With rev-vdW-DF2, we obtain for the band of the O-H stretch of hydrogen-bonded OH bonded to two Zn (one mode per cell) at the reacting site after the step O-SiH3* + H2O → O-SiH2(OH)* + H2 (earlier: SiH3(NiPr2) binds at O-H and loses NiPr2 as HNiPr2) on a-InGaZnO4 surface at a coverage of 6.9 OH/nm² (1.2 nm² cell) (remark: not checked against measurements; one small patch, and a learned potential made the glass; the product may have lower forms) an infrared intensity (per cell, field normal to the surface) of 51 km/mol. With r2SCAN+rVV10, we obtain for the band of the Si-O stretch of OH bonded to Hf and Si (one mode per cell) at the reacting site before the step O-HfCl3* + H2S → O-HfCl2(SH)* + HCl (earlier: HfCl4 binds at O-H and loses Cl as HCl) on α-cristobalite SiO2(101) surface with 4.9 single silanol groups per nm² (1.6 nm² cell) (remark: not checked against measurements; less sure, as it couples to atoms that were held) an infrared intensity (per cell, field normal to the surface) of 49 km/mol.